Computed values

Q: What does r²SCAN ΔSCF on r²SCAN+rVV10 geometries give for a surface Ru atom (bonded to O and 9 Ru, and to Zr of the adsorbate; 1.2 Å below the adsorbate-free surface's top heavy atom) beside intact adsorbed Zr(NMe2)4 on Ru(0001) surface with a 1/4 ML p(2×2) oxygen adlayer in hcp hollow sites (surface coverage 0.99 nm⁻²) (remark: its lab check passed, but had no case like this)?
A: The Ru 3d5/2 core-electron binding energy (CEBE) from E$_{F}$ on a scale anchored to one measured line is 279.87 eV, the Ru 3d5/2 core-level shift with respect to the substrate line is -0.13 eV, the Ru 3d5/2 initial-state shift vs. the substrate line is -0.12 eV and the screening component of the substrate-referenced ruthenium 3d5/2 binding-energy shift is -0.01 eV.

Q: What does PBEsol ΔSCF on r²SCAN+rVV10 geometries give for a surface Ru atom (bonded to 6 Al and 4 Ru, and to Ti and I of the adsorbate; 0.2 Å above the adsorbate-free surface's top heavy atom) beside intact adsorbed TiI4 on clean (110) surface of RuAl (surface coverage 1.00 nm⁻²) (remark: its lab check passed, but had no case like this; partly dissociated, with a bond stretched by over 18%; its calibration, in a metal, may not carry over; at best metastable, as a reacted form is lower)?
A: The Ru 3d5/2 core-electron binding energy (CEBE) from E$_{F}$ on a scale anchored to one measured line is 279.02 eV.